Crystal  System  Theory  E_vac − E_VBM [eV]
ZrTi2S6  2D form  PBEsol  5.9